When Ar trapped at a vacancy of Ti in Ti5Si3 in P63/mcm (the lowest of the inequivalent Ti sites) is calculated with PBEsol on rescaled r2SCAN geometries (remark: not checked against measurements; includes the vacancy's move to another kind of site), the base-10 logarithm of the number of vacancies per host atom needed to bind half of the argon atoms at 100 °C is -12.5, the base-10 logarithm of the number of vacancies per host atom needed to bind half of the argon atoms at 400 °C is -7.7 and the base-10 logarithm of the number of vacancies per host atom needed to bind half of the argon atoms at 800 °C is -5.4.
We ran RPBE on rescaled r2SCAN geometries on the Ar–vacancy complex in cubic Pd in Fm-3m (remark: not checked against measurements; run without spin, though r2SCAN would give the crystal moments; the small cell strains the interstitial, raising its energy) and found that its base-10 logarithm of the number of vacancies per host atom needed to bind half of the argon atoms at 100 °C is -58.9, its base-10 logarithm of the number of vacancies per host atom needed to bind half of the argon atoms at 400 °C is -32.1 and its base-10 logarithm of the number of vacancies per host atom needed to bind half of the argon atoms at 800 °C is -19.6.